At the PBEsol ΔSCF on r²SCAN geometries level, interstitial Ru in α-Al2O3 [R-3c] (charge -2, atom: Ru with 4 O at 2.03 to 2.62 Å and 5 Al at 2.18 to 2.62 Å, part of the defect) (remark: such values missed their lab check, which had only other elements) shows a Ru 3d XPS chemical shift vs. Ru on the Al site (q = -1) of -3.25 eV.